First-principles data

a BeO(10-10)/TaBO4(110) stack was studied in r²SCAN+rVV10 with HSE06 band edges, where its VBO (BeO relative to TaBO4) equals 2.11 eV and its CBO (BeO relative to TaBO4) equals 6.41 eV.
the Au(110)/Sr3SiO(100) interface was studied in r²SCAN+rVV10 (remark: this method failed a lab check: work of separation), where its work of separation equals 2.26 J m⁻².
Within r²SCAN+rVV10, the Nb3Pt(100)/tetragonal HfO2(001) interface is found to have a shortest interatomic distance across the interface of 2.18 Å and an interfacial dipole of -0.686 eV.
the HfGe2/Ge(001) interface was studied in r²SCAN, where its interfacial energy equals 0.983 J m⁻².